Simulation summary

Q: What does DFT-HSE06 give for Tc on Sn's site in rutile SnO2 in P42/mnm (net spin 2 μB at charge +1 and 3 μB at charge 0)?
A: The offset ΔQ of the potential energy curve minima for charge states +1 and 0 is 1.30 amu^½ Å and the largest shift in atomic position between the relaxed +1 and 0 charge states is 0.09 Å.

Task: estimate the LAK on r²SCAN geometries result for a Ga atom (bonded to 4 O; 3.78 Å from the defect) at an O vacancy holding two H (charge 0; as two H on metals; the missing O was bonded to 2 Ga and 1 Zn; nearest metals Ga at 1.7 Å, Ga at 2.0 Å, Zn at 2.4 Å, Zn at 3.0 Å and Zn at 3.3 Å) in amorphous oxide of Ga and Zn in the atomic ratio 1:1 (remark: such values missed their lab check; a learned potential made the glass; the sign means little, as η is near 1).
Answer: NQCC C_Q for Ga-71 12.9 MHz